Relaxed structures from a DFT study of interstitial O at the 1/2⟨110⟩ 60° dislocation in Au (Fm-3m)

They can include metastable forms and reference structures, such as a clean host or a free molecule. Learned potentials proposed many of the starting structures, and made any amorphous part.

The defect in the dipole's cell (Au630O), relaxed in PBEsol with the first 426 atoms held:
631
Lattice="43.9403 0 -0.7218 1.2405 28.2963 0.7132 0 0 8.6613" pbc="T T T"
Au 20.598 1.246 -0.286
Au 22.343 3.484 -0.265
Au 42.462 10.467 -0.264
Au 44.093 12.923 -0.321
Au 29.203 5.614 -0.243
Au 24.117 5.735 -0.234
Au 30.933 7.942 -0.177
Au 25.957 8.037 -0.189
Au 40.888 8.031 -0.162
Au 37.557 10.347 -0.157
Au 39.33 5.637 -0.109
Au 35.922 7.942 -0.146
Au 32.637 10.303 -0.128
Au 27.719 10.375 -0.126
Au 42.842 3.41 -0.025
Au 24.541 12.894 -0.036
Au 21.354 15.452 0.074
Au 23.052 17.79 0.144
Au 19.93 20.302 0.224
Au 3.418 10.666 0.269
Au 21.758 22.606 0.272
Au 1.867 8.208 0.388
Au 1.799 15.387 0.369
Au 20.11 27.293 0.397
Au 0.494 5.775 0.713
Au 2.457 1.239 0.805
Au 4.097 3.591 0.917
Au 23.183 1.144 1.118
Au 7.662 1.351 1.085
Au 18.012 1.334 1.193
Au 12.848 1.4 1.218
Au 24.919 3.391 1.15
Au 19.751 3.582 1.217
Au 26.666 5.664 1.198
Au 21.545 5.822 1.233
Au 5.761 5.899 1.224
Au 43.357 8.107 1.224
Au 40.011 10.398 1.245
Au 41.647 12.837 1.196
Au 43.294 15.285 1.17
Au 9.334 3.659 1.262
Au 14.542 3.7 1.284
Au 36.798 5.597 1.295
Au 16.305 5.97 1.303
Au 33.429 7.931 1.283
Au 28.44 7.978 1.257
Au 38.409 7.977 1.301
Au 23.492 8.119 1.263
Au 18.646 8.322 1.307
Au 30.175 10.324 1.317
Au 35.1 10.313 1.308
Au 25.274 10.454 1.323
Au 43.805 1.14 1.448
Au 40.27 3.332 1.357
Au 41.872 5.698 1.374
Au 11.007 5.981 1.366
Au 9.122 8.33 1.445
Au 13.89 8.419 1.369
Au 20.42 10.669 1.357
Au 15.572 10.831 1.417
Au 26.977 12.796 1.392
Au 22.11 13.006 1.426
Au 10.721 10.801 1.496
Au 12.356 13.234 1.533
Au 17.24 13.196 1.471
Au 23.786 15.341 1.499
Au 18.917 15.545 1.533
Au 4.005 22.616 1.545
Au 2.067 27.171 1.468
Au 5.866 10.718 1.619
Au 7.485 13.149 1.627
Au 9.132 15.587 1.625
Au 14.023 15.634 1.564
Au 20.619 17.889 1.6
Au 10.79 18.008 1.618
Au 15.715 18.008 1.606
Au 7.477 20.34 1.625
Au 12.456 20.394 1.639
Au 9.081 22.722 1.625
Au 5.604 24.982 1.56
Au 7.237 27.334 1.633
Au 4.296 8.295 1.67
Au 4.246 15.476 1.737
Au 5.88 17.917 1.686
Au 2.531 20.204 1.712
Au 22.399 20.224 1.661
Au 17.445 20.357 1.665
Au 14.144 22.739 1.703
Au 19.211 22.674 1.725
Au 10.732 25.063 1.705
Au 0.971 10.565 1.813
Au 2.598 13.026 1.765
Au 0.98 17.745 1.847
Au 20.953 24.951 1.775
Au 15.841 25.058 1.786
Au 22.688 27.201 1.808
Au 12.407 27.382 1.825
Au 17.54 27.356 1.858
Au 1.488 3.501 2.22
Au 3.093 5.848 2.314
Au 5.052 1.319 2.366
Au 20.598 1.246 2.601
Au 10.262 1.38 2.627
Au 22.343 3.484 2.622
Au 6.723 3.623 2.591
Au 29.203 5.614 2.644
Au 42.462 10.467 2.623
Au 44.093 12.923 2.566
Au 15.429 1.388 2.66
Au 11.938 3.695 2.737
Au 17.148 3.66 2.698
Au 24.117 5.735 2.653
Au 18.942 5.908 2.709
Au 30.933 7.942 2.711
Au 35.922 7.942 2.741
Au 25.957 8.037 2.698
Au 40.888 8.031 2.725
Au 21.054 8.219 2.725
Au 37.557 10.347 2.73
Au 39.33 5.637 2.779
Au 8.383 5.939 2.796
Au 13.651 5.997 2.784
Au 11.514 8.386 2.846
Au 16.263 8.397 2.781
Au 32.637 10.303 2.759
Au 27.719 10.375 2.761
Au 22.843 10.556 2.78
Au 17.998 10.77 2.828
Au 42.842 3.41 2.863
Au 13.146 10.839 2.897
Au 24.541 12.894 2.851
Au 19.678 13.114 2.891
Au 14.798 13.238 2.943
Au 1.439 22.538 2.922
Au 3.031 24.902 2.941
Au 6.713 8.3 2.967
Au 8.297 10.752 2.992
Au 9.92 13.196 3.019
Au 21.354 15.452 2.961
Au 11.576 15.624 3.033
Au 16.472 15.608 2.99
Au 23.052 17.79 3.031
Au 18.173 17.963 3.049
Au 6.548 22.679 3.028
Au 4.653 27.264 2.984
Au 5.044 13.1 3.134
Au 6.69 15.538 3.118
Au 8.333 17.971 3.086
Au 13.252 18.023 3.052
Au 4.998 20.283 3.091
Au 19.93 20.302 3.111
Au 9.963 20.378 3.069
Au 14.952 20.387 3.098
Au 11.613 22.74 3.112
Au 8.168 25.039 3.072
Au 3.418 10.666 3.156
Au 3.428 17.845 3.199
Au 21.758 22.606 3.159
Au 16.676 22.719 3.165
Au 18.393 25.019 3.232
Au 13.289 25.069 3.204
Au 9.827 27.364 3.191
Au 1.867 8.208 3.275
Au 1.799 15.387 3.256
Au 20.11 27.293 3.284
Au 14.975 27.384 3.3
Au 0.494 5.775 3.6
Au 2.457 1.239 3.692
Au 4.097 3.591 3.804
Au 23.183 1.144 4.005
Au 7.662 1.351 3.972
Au 24.919 3.391 4.037
Au 18.012 1.334 4.08
Au 12.848 1.4 4.105
Au 19.751 3.582 4.104
Au 9.334 3.659 4.149
Au 26.666 5.664 4.085
Au 21.545 5.822 4.12
Au 5.761 5.899 4.111
Au 28.44 7.978 4.144
Au 43.357 8.107 4.111
Au 40.011 10.398 4.132
Au 41.647 12.837 4.083
Au 43.294 15.285 4.057
Au 40.27 3.332 4.244
Au 14.542 3.7 4.171
Au 36.798 5.597 4.182
Au 16.305 5.97 4.191
Au 33.429 7.931 4.17
Au 38.409 7.977 4.188
Au 23.492 8.119 4.15
Au 18.646 8.322 4.194
Au 30.175 10.324 4.204
Au 35.1 10.313 4.195
Au 25.274 10.454 4.21
Au 20.42 10.669 4.245
Au 43.805 1.14 4.335
Au 41.872 5.698 4.261
Au 11.007 5.981 4.253
Au 9.122 8.33 4.332
Au 13.89 8.419 4.257
Au 15.572 10.831 4.304
Au 26.977 12.796 4.279
Au 22.11 13.006 4.313
Au 10.721 10.801 4.383
Au 12.356 13.234 4.42
Au 17.24 13.196 4.358
Au 23.786 15.341 4.386
Au 18.917 15.545 4.42
Au 4.005 22.616 4.433
Au 5.604 24.982 4.447
Au 2.067 27.171 4.355
Au 5.866 10.718 4.506
Au 7.485 13.149 4.514
Au 9.132 15.587 4.512
Au 14.023 15.634 4.451
Au 20.619 17.889 4.487
Au 10.79 18.008 4.505
Au 15.715 18.008 4.493
Au 22.399 20.224 4.548
Au 7.477 20.34 4.512
Au 12.456 20.394 4.526
Au 9.081 22.722 4.512
Au 7.237 27.334 4.52
Au 4.296 8.295 4.557
Au 4.246 15.476 4.624
Au 5.88 17.917 4.573
Au 2.531 20.204 4.599
Au 17.445 20.357 4.552
Au 14.144 22.739 4.59
Au 19.211 22.674 4.612
Au 10.732 25.063 4.592
Au 0.971 10.565 4.7
Au 2.598 13.026 4.652
Au 0.98 17.745 4.734
Au 20.953 24.951 4.662
Au 15.841 25.058 4.673
Au 22.688 27.201 4.695
Au 12.407 27.382 4.712
Au 17.54 27.356 4.746
Au 1.488 3.501 5.107
Au 3.093 5.848 5.201
Au 5.052 1.319 5.253
Au 20.598 1.246 5.488
Au 10.262 1.38 5.514
Au 15.429 1.388 5.547
Au 22.343 3.484 5.51
Au 6.723 3.623 5.478
Au 29.203 5.614 5.531
Au 24.117 5.735 5.54
Au 42.462 10.467 5.51
Au 44.093 12.923 5.453
Au 11.938 3.695 5.624
Au 17.148 3.66 5.586
Au 18.942 5.908 5.596
Au 30.933 7.942 5.598
Au 35.922 7.942 5.628
Au 25.957 8.037 5.586
Au 40.888 8.031 5.612
Au 21.054 8.219 5.612
Au 32.637 10.303 5.647
Au 37.557 10.347 5.617
Au 27.719 10.375 5.648
Au 39.33 5.637 5.666
Au 8.383 5.94 5.683
Au 13.651 5.997 5.671
Au 11.514 8.386 5.733
Au 16.263 8.397 5.668
Au 22.843 10.556 5.667
Au 17.998 10.77 5.715
Au 24.541 12.894 5.738
Au 42.842 3.41 5.75
Au 13.145 10.839 5.784
Au 19.678 13.114 5.778
Au 14.798 13.238 5.83
Au 21.354 15.452 5.848
Au 1.439 22.538 5.809
Au 3.031 24.902 5.828
Au 6.713 8.3 5.855
Au 8.297 10.752 5.879
Au 9.92 13.196 5.906
Au 11.576 15.624 5.92
Au 16.472 15.608 5.877
Au 23.052 17.79 5.918
Au 13.252 18.023 5.939
Au 18.173 17.963 5.936
Au 6.548 22.679 5.916
Au 4.653 27.264 5.871
Au 3.418 10.666 6.043
Au 5.044 13.1 6.021
Au 6.69 15.538 6.005
Au 8.333 17.971 5.973
Au 4.998 20.283 5.978
Au 19.93 20.302 5.998
Au 9.963 20.378 5.956
Au 14.952 20.387 5.985
Au 21.758 22.606 6.046
Au 11.613 22.74 5.999
Au 8.168 25.039 5.959
Au 1.799 15.387 6.143
Au 3.428 17.845 6.086
Au 16.676 22.719 6.052
Au 18.393 25.019 6.119
Au 13.289 25.069 6.091
Au 9.827 27.364 6.078
Au 1.867 8.208 6.162
Au 20.11 27.293 6.171
Au 14.975 27.384 6.187
Au 0.494 5.775 6.487
Au 2.457 1.239 6.579
Au 4.097 3.591 6.692
Au 23.183 1.144 6.893
Au 7.662 1.351 6.859
Au 24.919 3.391 6.925
Au 43.294 15.285 6.944
Au 18.012 1.334 6.968
Au 12.848 1.4 6.992
Au 19.751 3.582 6.991
Au 9.334 3.659 7.037
Au 26.666 5.664 6.973
Au 21.545 5.822 7.007
Au 5.761 5.899 6.998
Au 28.44 7.978 7.031
Au 23.492 8.119 7.038
Au 43.357 8.107 6.999
Au 40.011 10.398 7.019
Au 41.647 12.837 6.971
Au 40.27 3.332 7.131
Au 14.542 3.7 7.058
Au 36.798 5.597 7.069
Au 41.872 5.698 7.149
Au 11.007 5.981 7.14
Au 16.305 5.97 7.078
Au 33.429 7.931 7.057
Au 38.409 7.977 7.075
Au 18.646 8.322 7.081
Au 13.89 8.419 7.144
Au 30.175 10.324 7.091
Au 35.1 10.313 7.083
Au 25.274 10.454 7.098
Au 20.42 10.669 7.131
Au 43.805 1.14 7.223
Au 9.122 8.33 7.219
Au 15.572 10.831 7.191
Au 26.977 12.796 7.167
Au 22.11 13.006 7.2
Au 17.24 13.196 7.245
Au 2.067 27.171 7.242
Au 10.721 10.801 7.27
Au 12.356 13.234 7.307
Au 23.786 15.341 7.274
Au 18.917 15.545 7.307
Au 14.023 15.634 7.338
Au 4.005 22.616 7.32
Au 5.604 24.982 7.334
Au 4.296 8.295 7.444
Au 5.866 10.718 7.393
Au 7.485 13.149 7.402
Au 9.132 15.587 7.399
Au 20.619 17.889 7.374
Au 10.79 18.008 7.392
Au 15.715 18.008 7.38
Au 22.399 20.224 7.435
Au 7.477 20.34 7.399
Au 12.456 20.394 7.413
Au 17.445 20.357 7.439
Au 9.081 22.722 7.399
Au 7.237 27.334 7.407
Au 2.598 13.026 7.539
Au 4.246 15.476 7.511
Au 5.88 17.917 7.461
Au 2.531 20.204 7.486
Au 14.144 22.739 7.477
Au 19.211 22.674 7.499
Au 20.953 24.951 7.549
Au 10.732 25.063 7.479
Au 0.971 10.565 7.586
Au 0.98 17.745 7.621
Au 15.841 25.058 7.56
Au 22.688 27.201 7.582
Au 12.407 27.382 7.599
Au 17.54 27.356 7.633
Au 1.488 3.502 7.994
Au 5.052 1.319 8.14
Au 3.093 5.848 8.088
Au 10.262 1.38 8.401
Au 15.429 1.388 8.434
Au 6.723 3.623 8.365
Au 11.938 3.695 8.511
Au 17.148 3.66 8.472
Au 18.942 5.908 8.483
Au 21.054 8.219 8.499
Au 8.383 5.939 8.569
Au 13.651 5.997 8.558
Au 11.514 8.386 8.62
Au 16.263 8.397 8.555
Au 22.843 10.556 8.554
Au 17.998 10.77 8.602
Au 6.713 8.3 8.741
Au 13.146 10.839 8.671
Au 19.678 13.114 8.665
Au 14.798 13.238 8.717
Au 1.439 22.538 8.695
Au 3.031 24.902 8.715
Au 8.297 10.752 8.766
Au 9.92 13.196 8.793
Au 11.576 15.624 8.807
Au 16.472 15.608 8.764
Au 13.252 18.023 8.826
Au 18.173 17.963 8.823
Au 9.963 20.378 8.843
Au 6.548 22.679 8.802
Au 8.168 25.039 8.846
Au 4.653 27.264 8.757
Au 5.044 13.1 8.908
Au 6.69 15.538 8.892
Au 8.333 17.971 8.86
Au 4.998 20.283 8.865
Au 14.952 20.387 8.872
Au 11.613 22.74 8.886
Au 16.676 22.719 8.939
Au 3.428 17.845 8.973
Au 18.393 25.019 9.006
Au 13.289 25.069 8.977
Au 9.827 27.364 8.965
Au 14.975 27.384 9.074
Au 30.903 0.95 -0.363
Au 25.764 1.061 -0.356
Au 36.044 0.964 -0.259
Au 27.487 3.323 -0.306
Au 32.593 3.256 -0.268
Au 37.705 3.285 -0.153
Au 34.268 5.583 -0.187
Au 39.205 12.771 -0.186
Au 40.851 15.209 -0.203
Au 42.48 17.644 -0.226
Au 41.223 1.058 -0.066
Au 29.418 12.728 -0.065
Au 34.312 12.686 -0.102
Au 35.975 15.094 -0.087
Au 37.619 17.536 -0.07
Au 39.225 20.003 -0.062
Au 31.09 15.09 -0.013
Au 26.217 15.235 0.036
Au 32.758 17.464 0.03
Au 27.907 17.582 0.099
Au 29.672 19.936 0.142
Au 34.446 19.857 0.064
Au 24.845 20.114 0.2
Au 31.628 22.241 0.155
Au 26.8 22.43 0.229
Au 37.613 22.382 0.163
O 33.772 22.559 0.168
Au 28.673 24.699 0.239
Au 33.925 24.743 0.215
Au 23.52 24.868 0.308
Au 30.434 26.954 0.273
Au 35.617 26.964 0.324
Au 25.268 27.112 0.33
Au 39.189 24.717 0.364
Au 42.794 22.48 0.564
Au 40.828 27.023 0.553
Au 44.39 24.819 0.693
Au 33.471 0.937 1.124
Au 28.339 0.989 1.07
Au 30.043 3.275 1.145
Au 35.146 3.258 1.225
Au 31.738 5.587 1.225
Au 38.632 0.999 1.289
Au 36.761 12.72 1.306
Au 38.414 15.152 1.302
Au 40.043 17.588 1.304
Au 41.622 20.022 1.254
Au 31.863 12.689 1.364
Au 33.532 15.071 1.397
Au 35.193 17.471 1.43
Au 28.649 15.144 1.456
Au 30.328 17.498 1.511
Au 36.83 19.939 1.455
Au 25.482 17.676 1.569
Au 32.069 19.872 1.557
Au 27.269 20.018 1.62
Au 29.311 22.364 1.68
Au 40.183 22.427 1.731
Au 24.283 22.517 1.698
Au 31.274 24.635 1.651
Au 36.587 24.695 1.704
Au 26.092 24.781 1.721
Au 33.009 26.935 1.743
Au 27.85 27.029 1.738
Au 35.228 22.293 1.793
Au 38.221 26.988 1.862
Au 41.788 24.754 1.989
Au 43.418 27.086 2.114
Au 30.904 0.941 2.527
Au 25.763 1.063 2.53
Au 36.033 0.945 2.633
Au 27.485 3.324 2.58
Au 32.593 3.251 2.62
Au 44.035 20.101 2.552
Au 37.701 3.28 2.737
Au 34.268 5.581 2.701
Au 39.204 12.772 2.701
Au 40.852 15.207 2.684
Au 42.482 17.644 2.661
Au 41.214 1.055 2.823
Au 29.417 12.727 2.823
Au 34.311 12.688 2.785
Au 35.976 15.096 2.798
Au 37.617 17.54 2.818
Au 39.215 19.997 2.826
Au 31.089 15.09 2.874
Au 26.217 15.232 2.923
Au 32.761 17.462 2.919
Au 34.429 19.868 2.945
Au 27.906 17.576 2.986
Au 29.681 19.938 3.033
Au 32.013 22.316 3.041
Au 24.847 20.115 3.088
Au 26.821 22.433 3.121
Au 37.627 22.382 3.09
Au 33.887 24.581 3.068
Au 28.669 24.711 3.136
Au 23.517 24.869 3.193
Au 35.592 26.904 3.221
Au 30.432 26.957 3.161
Au 25.266 27.114 3.216
Au 39.168 24.721 3.26
Au 40.81 27.018 3.445
Au 42.784 22.48 3.452
Au 44.39 24.818 3.579
Au 33.462 0.92 4.005
Au 28.334 0.994 3.958
Au 30.042 3.276 4.029
Au 35.141 3.251 4.111
Au 31.737 5.59 4.11
Au 41.622 20.021 4.138
Au 38.609 0.98 4.175
Au 36.76 12.721 4.193
Au 38.413 15.151 4.19
Au 40.045 17.583 4.189
Au 31.863 12.69 4.251
Au 28.65 15.144 4.344
Au 33.533 15.071 4.285
Au 35.197 17.475 4.314
Au 36.804 19.983 4.348
Au 30.331 17.502 4.397
Au 32.064 19.897 4.439
Au 25.482 17.675 4.456
Au 27.276 20.02 4.504
Au 34.578 22.287 4.472
Au 29.408 22.367 4.526
Au 31.28 24.634 4.537
Au 40.167 22.426 4.614
Au 24.288 22.518 4.581
Au 36.462 24.573 4.59
Au 26.081 24.786 4.607
Au 33.017 26.896 4.615
Au 27.847 27.034 4.626
Au 38.16 26.937 4.747
Au 41.79 24.751 4.875
Au 43.416 27.085 4.998
Au 30.898 0.952 5.405
Au 25.763 1.062 5.419
Au 44.033 20.1 5.44
Au 36.026 0.94 5.515
Au 27.486 3.324 5.469
Au 32.591 3.256 5.501
Au 42.481 17.643 5.548
Au 37.7 3.278 5.62
Au 34.268 5.583 5.586
Au 39.204 12.771 5.589
Au 40.852 15.206 5.571
Au 41.215 1.055 5.706
Au 29.417 12.727 5.71
Au 34.312 12.688 5.672
Au 35.976 15.092 5.685
Au 37.617 17.54 5.697
Au 39.219 19.985 5.704
Au 31.088 15.09 5.761
Au 26.217 15.233 5.811
Au 32.759 17.461 5.802
Au 27.907 17.577 5.872
Au 29.681 19.939 5.915
Au 34.435 19.859 5.85
Au 32.012 22.316 5.932
Au 37.63 22.363 5.91
Au 24.846 20.115 5.971
Au 26.807 22.433 5.991
Au 33.88 24.564 6.016
Au 28.668 24.712 6.006
Au 30.432 26.96 6.042
Au 39.171 24.711 6.137
Au 23.517 24.869 6.083
Au 35.577 26.899 6.096
Au 25.266 27.113 6.106
Au 42.786 22.479 6.334
Au 40.813 27.016 6.325
Au 44.394 24.818 6.467
Au 28.339 0.989 6.846
Au 33.464 0.944 6.887
Au 30.042 3.279 6.919
Au 35.143 3.26 6.995
Au 31.738 5.588 6.998
Au 41.619 20.02 7.025
Au 38.63 0.993 7.059
Au 31.862 12.69 7.138
Au 36.761 12.719 7.081
Au 38.413 15.151 7.077
Au 40.043 17.585 7.077
Au 28.649 15.144 7.231
Au 33.532 15.07 7.173
Au 35.195 17.463 7.199
Au 36.836 19.929 7.233
Au 35.201 22.27 7.162
Au 30.328 17.498 7.284
Au 25.481 17.677 7.343
Au 32.071 19.878 7.317
Au 27.267 20.018 7.389
Au 29.289 22.356 7.373
Au 31.269 24.638 7.422
Au 40.186 22.43 7.51
Au 24.28 22.516 7.47
Au 36.564 24.673 7.481
Au 26.091 24.78 7.494
Au 33.001 26.944 7.479
Au 27.85 27.029 7.514
Au 38.21 26.976 7.633
Au 41.795 24.754 7.76
Au 43.422 27.086 7.885
Au 44.033 20.1 8.325
